Calculations on Ru(PF₃)₅ (g) + 5 (CH₃)₂NNH₂ (g) = Ru (s) + 10 HCN (g) + 5 PH₃ (g) + 15 HF (g) with optB88-vdW//rev-vdW-DF2 (remark: this method missed its lab check, putting depositions too far uphill) yield a reaction Gibbs energy at 300 °C with all gaseous species at partial pressures of 1 bar of -0.02 eV.
Calculations on Mo(PF₃)₆ (g) + 6 H₂ (g) = Mo (s) + 4 PF₃ (g) + 2 PH₃ (g) + 6 HF (g) with optB88-vdW//rev-vdW-DF2 (remark: this method missed its lab check, putting depositions too far uphill) yield a reaction Gibbs energy at 400 °C with all gaseous species at partial pressures of 1 bar of -0.08 eV.